Relaxed structures from a DFT study of these cases:
- an O vacancy with added H near the interface of Al2O3 on Ga-terminated GaAs(001)
- an O vacancy near the interface of Al2O3 on Ga-terminated GaAs(001)

They can include metastable forms and reference structures, such as a clean host or a free molecule. Learned potentials proposed many of the starting structures, and made any amorphous part.

A periodic cell (Al56As48Ga56H3O94, charge +1), relaxed in r2SCAN:
257
Lattice="11.3358 0 0 0 11.3358 0 -0.0466 0.1965 31.2178" pbc="T T T"
Ga 8.659 8.691 0.164
Ga 2.57 8.812 0.244
Ga 8.16 2.733 0.267
O 1.741 4.087 0.254
Ga 5.788 5.486 0.337
Ga 0.123 11.241 0.324
Ga 5.263 0.461 0.502
Ga 2.856 2.896 0.998
As 9.812 4.276 1.389
As 1.258 7.136 1.48
As 7.059 7.249 1.49
As 4.099 10.04 1.714
As 9.889 10.039 1.749
As 1.331 1.317 1.921
As 6.965 1.443 1.882
As 4.367 4.424 1.973
Ga 8.451 5.717 2.923
Ga 11.21 2.941 3
Ga 2.685 5.821 3.05
Ga 5.601 8.581 3.01
Ga 11.288 8.509 3.06
Ga 8.441 11.354 3.207
Ga 5.696 2.94 3.343
Ga 2.775 11.326 3.305
As 9.84 1.533 4.518
As 1.319 4.319 4.459
As 9.842 7.094 4.454
As 4.156 7.201 4.475
As 6.991 9.928 4.541
As 4.197 1.479 4.624
As 7.131 4.405 4.581
As 1.316 9.896 4.593
Ga 11.249 0.064 5.922
Ga 2.727 2.913 5.946
Ga 11.253 5.708 5.913
Ga 5.58 5.768 5.904
Ga 8.432 8.499 5.916
Ga 5.614 0.041 5.993
Ga 8.467 2.917 5.985
Ga 2.773 8.544 5.987
As 4.179 4.328 7.334
As 9.841 9.956 7.327
As 1.33 1.462 7.365
As 7.034 1.484 7.376
As 9.871 4.309 7.4
As 1.338 7.11 7.36
As 6.997 7.132 7.373
As 4.182 9.967 7.398
Ga 5.581 2.894 8.764
Ga 11.259 2.864 8.799
Ga 2.769 5.721 8.771
Ga 8.404 5.697 8.788
Ga 11.258 8.544 8.761
Ga 5.6 8.553 8.803
Ga 2.751 11.38 8.792
Ga 8.449 11.374 8.758
As 9.846 1.426 10.221
As 4.186 1.46 10.191
As 1.359 4.29 10.169
As 6.981 4.289 10.23
As 4.164 7.146 10.216
As 9.821 7.132 10.183
As 1.346 9.933 10.214
As 7.042 9.975 10.187
Ga 11.266 5.708 11.549
Ga 8.386 2.819 11.619
Ga 2.752 2.873 11.578
Ga 5.565 5.739 11.639
Ga 8.414 8.539 11.617
Ga 11.269 11.335 11.634
Ga 5.625 11.375 11.593
Ga 2.762 8.543 11.679
As 9.865 4.261 12.931
As 1.388 1.426 13.005
As 4.106 4.31 13.011
As 6.977 1.413 13.102
As 1.311 7.068 13.052
As 6.949 7.204 13.067
As 9.864 9.888 13.071
As 4.253 9.977 13.054
Ga 11.249 2.82 14.343
Ga 8.458 5.726 14.254
Ga 2.919 0.133 14.436
Ga 5.506 2.923 14.412
Ga 2.684 5.647 14.507
Ga -0.007 8.517 14.512
Ga 8.39 11.227 14.469
Ga 5.493 8.538 14.634
As 7.002 4.397 15.636
As 9.839 1.38 15.745
As 1.587 9.954 15.779
As 1.227 4.133 15.91
As 9.818 6.986 15.861
As 4.139 1.649 16.009
As 3.934 7.117 15.975
As 7.056 9.921 16.107
Ga 0.225 0.193 16.95
Ga 8.352 2.883 16.897
Ga 5.604 5.766 17.087
Ga 5.854 0.431 17.235
Ga 10.821 5.197 17.222
Ga 8.191 8.002 17.347
Ga 2.362 2.721 17.593
Ga 2.696 8.715 17.704
O 9.477 3.963 17.949
O 7.109 1.863 17.955
O 6.661 7.118 17.971
H 1.027 7.937 18.045
H 5.051 4.678 18.112
O 1.279 1.243 18.173
O 11.179 10.42 18.412
O 4.348 8.457 18.648
O 4.803 11.269 18.684
Al 11.094 8.737 18.831
O 9.435 8.028 18.863
O 2.802 3.933 18.967
O -0.018 5.289 19
O 2.351 10.038 19.23
Al 5.829 7.645 19.543
Al 1.121 11.332 19.545
Al 10.127 3.957 19.649
Al 7.381 2.307 19.657
Al 4.04 9.772 19.831
Al 4.357 4.117 20.023
Al 5.111 0.808 20.126
O 9.093 2.381 20.079
O 6.466 3.808 20.063
Al 1.42 4.845 20.088
O 4.923 6.087 20.205
O 0.358 3.215 20.281
O 1.902 6.694 20.277
O 6.826 0.767 20.379
O 7.358 6.946 20.415
O 6.078 9.344 20.436
Al 8.897 7.73 20.589
O -0.017 8.658 20.597
O 4.34 2.298 20.682
O 10.87 11.358 20.71
O 9.072 4.92 20.81
Al 7.265 5.234 20.821
O 1.848 0.936 20.983
Al 3.478 6.734 21.051
O 8.745 9.408 21.123
Al 9.716 1.234 21.237
O 3.08 4.714 21.249
O 3.862 8.475 21.179
Al 7.32 10.508 21.217
O 4.23 11.058 21.204
Al 0.579 7.117 21.41
Al 0.901 2.277 21.625
Al 10.407 9.892 21.582
O 0.345 5.318 21.65
Al 3.351 1.272 21.862
O 9.905 7.147 22.031
O 8.564 0.339 22.156
Al 5.031 9.294 22.291
Al 10.018 5.281 22.379
O 10.733 1.954 22.516
O 6.771 5.241 22.521
O 2.192 2.765 22.778
O 6.477 10.366 22.841
O 3.551 6.582 22.917
Al 2.995 4.531 23.019
O 1.055 7.716 23.021
O 6.056 7.899 23.039
O 6.677 2.145 23.249
O 9.017 3.891 23.279
Al 5.401 6.213 23.337
O 10.777 9.759 23.298
O 3.995 0.887 23.47
Al 7.23 3.829 23.514
O 4.643 4.406 23.612
O 3.737 9.426 23.623
Al 7.682 0.379 23.733
Al 10.657 7.636 23.83
Al 2.647 7.946 23.811
Al 9.846 2.49 23.961
O 10.646 5.841 24.016
Al 7.169 8.869 24.102
O 1.491 0.727 24.253
Al 5.355 1.639 24.286
O 2.044 4.46 24.543
O 8.284 10.211 24.521
Al 0.39 10.703 24.475
Al 3.091 10.924 24.468
Al 1.555 2.601 24.607
O 8.783 7.828 24.671
O 8.783 1.419 24.808
O 11.168 3.108 24.915
O 1.771 9.724 25.024
O 5.302 6.315 25.085
O 6.449 0.514 25.198
O 6.826 4.246 25.156
Al 5.016 4.48 25.417
Al 10.87 4.82 25.394
O 4.698 2.673 25.524
O 2.322 7.205 25.473
Al 9.493 9.41 25.508
O 11.027 8.206 25.556
O 6.138 8.98 25.625
O 10.617 10.805 25.826
O 4.005 11.424 25.939
Al 2.247 5.478 26.017
Al 1.337 8.491 26.24
O 9.393 5.15 26.319
Al 7.813 1.164 26.411
O 2.036 2.325 26.367
Al 5.861 7.359 26.353
Al 5.664 10.547 26.382
Al 8.965 7.113 26.504
Al 3.716 1.759 26.613
O 3.754 4.882 26.643
Al 7.613 4.586 26.722
O 0.628 5.243 26.726
O 7.344 6.524 26.821
O 7.932 2.795 27.023
O 8.876 8.925 27.088
O 4.618 7.248 27.59
Al 10.554 11.11 27.558
O 6.704 11.503 27.603
O 9.093 0.708 27.79
Al 0.871 2.316 27.774
O 6.045 4.54 27.786
O 2.093 9.031 27.76
O 4.83 9.853 27.847
O 0.717 0.571 28.022
O 10.678 3.177 27.978
O 9.96 6.933 27.986
Al 10.404 5.186 28.098
O 4.351 1.686 28.231
Al 4.502 5.552 28.266
Al 9.018 2.658 28.421
Al 3.748 8.548 28.397
O 11.013 9.711 28.503
O 8.618 4.526 28.726
Al 9.659 8.561 28.768
Al 4.813 11.316 28.79
Al 1.426 10.36 28.93
O 1.868 2.854 29.12
O 3.012 5.412 29.1
Al 7.689 11.46 29.221
Al 6.94 4.853 29.29
O 3.018 11.3 29.306
Al 3.134 1.729 29.548
O 0.093 5.346 29.586
O 5.668 6.02 29.739
O 8.428 9.846 29.709
Al 1.713 4.589 29.799
O 8.284 1.852 29.869
O 3.521 8.495 30.075
O 6.008 11.45 30.086
H 10.767 0.94 30.402
O 9.78 7.724 30.466
O 1.168 10.131 30.709
O 6.9 4.211 30.921
O 3.941 1.968 31.07
Ga 10.85 6.257 31.146

A periodic cell (Al56As48Ga56H3O94, charge -1), relaxed in r2SCAN:
257
Lattice="11.3358 0 0 0 11.3358 0 -0.0466 0.1965 31.2178" pbc="T T T"
Ga 8.665 8.707 0.173
Ga 2.579 8.825 0.241
Ga 8.163 2.755 0.28
O 1.729 4.089 0.27
Ga 5.795 5.512 0.348
Ga 0.133 11.253 0.328
Ga 5.27 0.475 0.503
Ga 2.866 2.907 0.998
As 9.828 4.289 1.385
As 1.274 7.146 1.476
As 7.081 7.261 1.497
As 4.117 10.046 1.707
As 9.907 10.047 1.751
As 1.352 1.321 1.919
As 6.977 1.448 1.882
As 4.38 4.431 1.97
Ga 8.476 5.726 2.926
Ga 11.232 2.951 2.993
Ga 2.704 5.83 3.048
Ga 5.626 8.593 3.008
Ga 11.312 8.517 3.061
Ga 8.462 0.028 3.206
Ga 5.714 2.948 3.342
Ga 2.799 11.33 3.302
As 1.347 4.321 4.447
As 9.873 7.097 4.448
As 9.87 1.538 4.503
As 4.191 7.203 4.457
As 7.02 9.932 4.533
As 4.223 1.48 4.616
As 7.159 4.409 4.57
As 1.346 9.899 4.585
Ga 11.28 0.069 5.915
Ga 2.757 2.916 5.943
Ga 11.29 5.711 5.908
Ga 5.615 5.774 5.899
Ga 8.466 8.504 5.915
Ga 5.646 0.043 5.988
Ga 8.501 2.92 5.974
Ga 2.817 8.544 5.97
As 4.22 4.329 7.314
As 1.396 7.107 7.329
As 9.881 9.957 7.31
As 1.365 1.46 7.351
As 7.076 1.482 7.35
As 9.913 4.303 7.379
As 7.038 7.13 7.36
As 4.221 9.959 7.377
Ga 5.628 2.892 8.744
Ga -0.007 8.549 8.73
Ga 8.487 11.375 8.75
Ga 11.298 2.863 8.797
Ga 2.813 5.716 8.765
Ga 8.458 5.694 8.777
Ga 5.641 8.55 8.799
Ga 2.791 11.369 8.779
As 4.238 1.446 10.145
As 9.922 7.119 10.121
As 9.887 1.42 10.204
As 1.411 4.28 10.151
As 7.037 4.277 10.197
As 4.205 7.138 10.198
As 1.391 9.934 10.199
As 7.089 9.969 10.165
Ga 8.527 8.53 11.541
Ga 2.8 2.834 11.551
Ga 8.437 2.818 11.62
Ga 0.003 5.71 11.55
Ga 5.621 5.721 11.612
Ga 11.311 11.337 11.641
Ga 5.66 11.369 11.578
Ga 2.806 8.532 11.681
As 9.93 4.259 12.911
As 7.093 7.173 12.934
As 1.437 1.418 12.993
As 4.163 4.264 12.951
As 9.918 9.867 13.045
As 4.278 9.992 13.023
As 7.023 1.402 13.077
As 1.356 7.075 13.057
Ga 8.521 5.716 14.249
Ga -0.015 2.836 14.344
Ga 5.537 2.894 14.405
Ga 5.679 8.542 14.438
Ga 8.47 11.238 14.45
Ga 2.8 5.642 14.454
Ga 2.839 11.352 14.49
Ga 0.066 8.559 14.567
As 7.09 4.327 15.602
As 9.946 1.355 15.727
As 4.245 7.099 15.698
As 1.285 4.184 15.903
As 9.819 6.997 15.859
As 1.694 9.786 15.924
As 4.126 1.621 15.963
As 7.092 9.924 16.034
Ga 0.326 0.118 16.949
Ga 8.413 2.809 16.884
Ga 5.717 5.756 17.005
Ga 5.807 0.369 17.18
Ga 10.844 5.233 17.232
Ga 8.173 8.033 17.347
Ga 2.378 2.719 17.581
Ga 2.745 7.641 17.733
H 0.305 7.908 17.822
O 7.114 1.823 17.928
O 9.495 3.935 17.938
H 5.039 4.762 18.033
O 6.691 7.096 17.982
O 1.302 1.268 18.179
O 11.021 10.599 18.476
O 4.744 11.175 18.615
O 4.388 8.346 18.728
Al 10.936 8.88 18.814
O 9.218 8.251 18.923
O 2.816 3.909 18.982
O 11.297 5.262 19.021
O 2.112 10.069 19.482
Al 7.348 2.264 19.632
Al 10.098 3.939 19.649
Al 5.851 7.643 19.566
Al 1.029 11.405 19.603
Al 3.755 9.656 19.757
Al 5.087 0.678 20.057
O 9.06 2.356 20.08
O 6.426 3.765 20.066
Al 4.35 4.057 20.059
Al 1.399 4.824 20.094
O 0.325 3.207 20.316
O 4.944 6.015 20.278
O 1.882 6.658 20.314
O 6.797 0.714 20.351
O 7.351 6.922 20.448
O 6.13 9.295 20.55
O 4.341 2.201 20.644
Al 8.843 7.794 20.636
O 11.175 8.62 20.6
O 9.03 4.872 20.831
Al 7.215 5.213 20.82
O 10.84 11.367 20.824
O 1.801 1.003 21.049
Al 3.471 6.69 21.051
O 3.797 8.433 21.198
O 4.204 10.973 21.18
Al 9.681 1.256 21.281
O 3.053 4.663 21.27
O 8.717 9.424 21.305
Al 7.302 10.515 21.268
Al 0.535 7.116 21.387
Al 10.401 9.88 21.64
Al 0.876 2.333 21.698
O 0.302 5.321 21.67
Al 3.364 1.178 21.8
O 9.833 7.129 22.079
O 8.497 0.409 22.196
Al 5.002 9.316 22.205
Al 9.973 5.286 22.385
O 6.734 5.234 22.535
O 10.69 1.994 22.563
O 2.112 2.841 22.871
O 3.51 6.554 22.929
O 6.432 10.395 22.893
Al 2.943 4.547 23.047
O 1.014 7.73 23.01
O 6.009 7.913 23.052
O 6.636 2.164 23.273
O 8.978 3.915 23.333
Al 5.372 6.224 23.327
O 3.956 0.891 23.447
O 10.743 9.76 23.365
Al 7.195 3.841 23.532
O 4.602 4.403 23.626
O 3.694 9.44 23.601
Al 7.634 0.413 23.759
Al 10.621 7.633 23.834
Al 2.624 7.949 23.768
Al 9.81 2.518 24.004
O 10.627 5.845 24.04
Al 7.111 8.921 24.079
O 1.462 0.753 24.288
Al 5.298 1.66 24.278
Al 0.365 10.733 24.503
Al 3.058 10.93 24.454
Al 1.521 2.633 24.636
O 2.007 4.508 24.601
O 8.237 10.246 24.559
O 8.761 7.854 24.688
O 8.741 1.448 24.849
O 11.134 3.121 24.973
O 1.74 9.757 25.05
O 5.275 6.32 25.084
O 6.401 0.554 25.225
O 6.784 4.245 25.181
Al 4.972 4.493 25.411
Al 10.868 4.842 25.417
O 4.642 2.686 25.525
O 2.313 7.234 25.469
Al 9.467 9.428 25.498
O 11.003 8.201 25.581
O 6.104 8.999 25.629
O 10.586 10.824 25.849
O 3.97 11.434 25.934
Al 2.234 5.52 26.046
Al 1.318 8.506 26.233
O 9.381 5.159 26.346
Al 5.843 7.372 26.339
Al 7.776 1.193 26.429
O 2.009 2.343 26.397
Al 5.632 10.565 26.37
Al 8.955 7.139 26.503
Al 3.682 1.76 26.615
Al 7.589 4.608 26.723
O 3.743 4.909 26.674
O 0.612 5.28 26.768
O 7.33 6.542 26.816
O 7.914 2.82 27.059
O 8.867 8.951 27.1
O 6.668 0.188 27.621
O 4.614 7.264 27.598
Al 10.524 11.116 27.575
O 9.061 0.715 27.818
Al 0.852 2.324 27.795
O 6.051 4.561 27.824
O 2.076 9.039 27.765
O 4.812 9.873 27.844
O 0.691 0.58 28.04
O 10.668 3.188 28.007
O 9.931 6.949 28.003
Al 10.399 5.21 28.11
O 4.342 1.706 28.226
Al 4.515 5.571 28.285
Al 9.007 2.688 28.447
Al 3.738 8.568 28.391
O 10.999 9.725 28.525
O 8.634 4.546 28.776
Al 9.645 8.576 28.772
Al 4.83 11.343 28.776
Al 1.417 10.373 28.928
O 1.857 2.86 29.139
O 3.05 5.398 29.159
Al 7.69 11.478 29.224
Al 6.956 4.887 29.313
O 3.017 11.314 29.299
Al 3.133 1.739 29.549
O 0.107 5.373 29.591
O 8.419 9.86 29.722
Al 1.717 4.596 29.816
O 5.696 6.069 29.756
O 8.281 1.869 29.89
O 3.52 8.498 30.07
O 6.008 11.466 30.09
H 10.769 0.957 30.415
O 9.785 7.742 30.475
O 1.176 10.144 30.711
O 6.897 4.23 30.939
O 3.949 1.981 31.066
Ga 10.858 6.278 31.15

A periodic cell (Al56As48Ga56H3O94, charge +3), relaxed in r2SCAN:
257
Lattice="11.3358 0 0 0 11.3358 0 -0.0466 0.1965 31.2178" pbc="T T T"
Ga 8.71 8.707 0.187
Ga 2.672 8.823 0.237
Ga 8.238 2.769 0.305
Ga 0.188 11.278 0.296
Ga 5.771 5.456 0.372
Ga 5.353 0.493 0.486
Ga 3.025 3.042 0.884
As 9.865 4.346 1.411
As 7.06 7.296 1.437
As 1.328 7.189 1.481
As 4.143 10.124 1.696
As 9.946 10.111 1.727
As 1.402 1.505 1.771
As 7.015 1.501 1.894
As 4.442 4.473 2.094
Ga 8.487 5.822 2.904
Ga 11.283 3.039 2.992
Ga 0.023 8.601 3.039
Ga 5.654 8.676 2.977
Ga 2.744 5.919 3.073
Ga 8.515 0.101 3.193
Ga 2.811 0.158 3.212
Ga 5.791 2.995 3.401
As 9.884 7.216 4.427
As 9.899 1.647 4.487
As 1.364 4.432 4.457
As 4.212 7.332 4.458
As 7.039 10.034 4.508
As 1.369 10.059 4.529
As 4.228 1.58 4.615
As 7.2 4.526 4.584
Ga 11.306 0.204 5.889
Ga 2.783 3.051 5.927
Ga 11.3 5.846 5.885
Ga 5.636 5.91 5.879
Ga 8.485 8.637 5.886
Ga 2.833 8.717 5.932
Ga 5.669 0.159 5.957
Ga 8.548 3.052 5.967
As 1.368 1.625 7.335
As 7.075 1.635 7.331
As 4.219 4.495 7.302
As 1.392 7.285 7.3
As 7.04 7.293 7.345
As 9.876 10.123 7.289
As 9.925 4.463 7.384
As 4.232 10.127 7.374
Ga 2.808 0.238 8.738
Ga 8.488 0.213 8.725
Ga 5.634 3.074 8.704
Ga 2.812 5.906 8.728
Ga 8.457 5.875 8.739
Ga 11.316 8.728 8.685
Ga 11.316 3.038 8.777
Ga 5.652 8.728 8.77
As 4.204 1.695 10.141
As 1.388 4.502 10.148
As 9.887 7.329 10.106
As 1.386 10.142 10.137
As 9.878 1.62 10.192
As 7.022 4.482 10.171
As 4.198 7.344 10.183
As 7.077 10.163 10.171
Ga 5.635 0.28 11.508
Ga 11.292 5.933 11.514
Ga 8.511 8.732 11.543
Ga -0.004 0.205 11.566
Ga 2.785 3.111 11.558
Ga 8.44 3.061 11.565
Ga 5.622 5.941 11.57
Ga 2.778 8.769 11.599
As 9.885 4.528 12.926
As 1.373 1.676 12.97
As 6.997 1.665 12.997
As 4.123 4.601 12.984
As 1.303 7.347 13.022
As 7.092 7.352 12.978
As 9.973 10.065 13.019
As 4.213 10.252 12.955
Ga 8.532 0.197 14.245
Ga 11.277 3.118 14.32
Ga 5.545 3.191 14.304
Ga 5.644 8.817 14.287
Ga 2.821 0.337 14.394
Ga 8.515 5.921 14.372
Ga 2.699 6.006 14.456
Ga -0.005 8.691 14.596
As 9.765 1.712 15.661
As 6.975 4.582 15.692
As 4.169 7.543 15.745
As 4.127 1.914 15.818
As 7.109 10.236 15.754
As 1.259 4.494 15.892
As 1.503 10.226 15.9
As 9.844 7.119 16.142
Ga 0.074 0.54 16.934
Ga 5.819 0.639 16.919
Ga 8.111 2.929 17.024
Ga 5.538 6.031 16.997
Ga 7.905 8.296 16.997
Ga 3.441 9.405 17.224
Ga 2.518 3.041 17.396
Ga 10.778 5.085 17.442
O 1.352 1.671 17.912
O 4.751 10.779 17.854
O 6.827 1.87 17.984
O 9.336 3.909 18.046
O 6.55 7.432 17.987
H 4.803 5.166 18.05
O 10.702 11.386 18.57
O 3.651 8.912 18.977
O 2.914 3.89 19.067
O 0.092 4.614 19.148
Al 0.93 0.917 19.457
O 10.09 8.469 19.463
Al 5.037 10.314 19.519
O 1.441 10.502 19.452
Al 11.011 9.954 19.597
Al 9.927 3.492 19.677
Al 6.143 7.373 19.732
Al 6.701 1.964 19.824
O 6.345 3.854 19.999
O 6.46 11.454 20.077
O 8.511 2.135 20.202
O 11.027 2.114 20.25
Al 4.458 3.88 20.168
Al 1.577 4.672 20.166
O 7.699 6.7 20.317
Al 2.634 9.473 20.32
O 4.99 6.193 20.368
O 6.034 9.034 20.371
O 1.784 6.439 20.528
O 4.728 2.134 20.573
Al 9.14 7.68 20.678
Al 7.426 4.999 20.838
O 3.869 10.736 20.84
O 1.957 1.402 20.915
O 9.176 4.602 20.889
Al 9.678 1.138 21.11
O 10.422 10.819 21.058
Al 3.479 6.515 21.221
O 0.962 8.954 21.163
Al 7.139 10.286 21.243
O 3.204 4.578 21.369
O 3.531 8.291 21.414
Al 3.637 1.057 21.472
Al 0.705 7.266 21.6
O 0.447 4.202 21.677
O 8.444 9.01 21.663
O 10.316 6.868 21.838
Al 0.817 2.409 21.886
H 0.693 9.497 21.927
O 8.369 0.207 22.118
Al 10.194 4.885 22.366
Al 4.853 9.012 22.408
O 6.863 5.064 22.518
Al 9.534 10.154 22.497
O 10.688 1.604 22.661
O 6.256 10.154 22.811
O 6.007 7.684 22.959
O 2.132 2.783 23.083
O 3.54 6.381 23.081
O 4.008 0.661 23.219
Al 2.978 4.414 23.247
O 6.659 1.986 23.254
O 9.083 3.653 23.315
Al 5.451 5.986 23.349
O 1.108 7.442 23.295
Al 7.305 3.655 23.531
O 10.861 9.596 23.508
O 4.702 4.264 23.635
Al 7.599 0.4 23.751
O 3.705 9.224 23.784
Al 7.172 8.732 23.912
O 10.722 5.582 23.962
Al 10.739 7.371 24.012
Al 9.899 2.296 24.075
Al 2.702 7.697 24.083
Al 5.258 1.423 24.212
O 8.421 10.089 24.153
O 1.566 0.601 24.368
Al 3.08 10.814 24.461
O 8.906 7.728 24.556
Al 0.462 10.621 24.649
Al 1.6 2.544 24.77
O 2.014 4.467 24.828
O 8.76 1.26 24.862
O 11.189 2.934 25.047
O 5.41 6.185 25.084
O 6.462 0.346 25.156
O 6.926 4.101 25.161
O 1.772 9.592 25.192
O 4.723 2.515 25.441
Al 5.138 4.317 25.415
Al 11.038 4.682 25.45
Al 9.526 9.304 25.441
O 6.271 8.891 25.527
O 11.034 7.96 25.714
O 2.385 7.082 25.752
O 4.071 11.364 25.842
O 10.568 10.721 25.87
O 9.499 5.093 26.309
Al 5.991 7.272 26.306
Al 5.704 10.429 26.343
Al 1.34 8.366 26.425
Al 7.819 1.098 26.472
O 2.093 2.219 26.474
Al 2.335 5.38 26.491
Al 9.104 7.03 26.528
Al 3.778 1.673 26.614
O 3.939 4.661 26.638
Al 7.721 4.534 26.726
O 7.467 6.454 26.76
O 0.602 5.111 26.904
O 8.004 2.728 27.038
O 8.893 8.851 27.019
O 4.771 7.202 27.572
Al 10.552 11.03 27.613
O 6.717 11.426 27.58
O 9.092 0.626 27.849
O 6.154 4.51 27.754
O 4.85 9.793 27.799
Al 0.899 2.24 27.858
O 2.153 8.961 27.88
O 0.726 0.493 28.051
O 10.707 3.079 28.076
O 9.962 6.871 28.074
O 4.449 1.633 28.208
Al 10.43 5.119 28.151
Al 4.553 5.492 28.165
O 2.738 5.616 28.43
Al 3.83 8.456 28.416
Al 9.044 2.611 28.474
O 11.057 9.608 28.483
O 8.639 4.477 28.726
Al 9.675 8.509 28.798
Al 4.876 11.252 28.774
Al 1.483 10.327 28.952
O 1.968 2.88 29.11
Al 7.736 11.42 29.238
Al 6.937 4.778 29.303
O 3.079 11.297 29.294
Al 3.235 1.728 29.535
Al 1.788 4.7 29.586
O 0.108 5.29 29.652
O 8.471 9.797 29.684
O 5.455 5.75 29.751
O 8.297 1.833 29.911
O 3.669 8.444 30.109
O 6.066 11.401 30.075
H 10.818 0.908 30.329
O 9.837 7.732 30.508
O 1.236 10.132 30.718
O 4.076 2.022 31.025
O 7.006 4.283 30.972
O 2.348 4.634 31.168
Ga 10.909 6.288 31.18
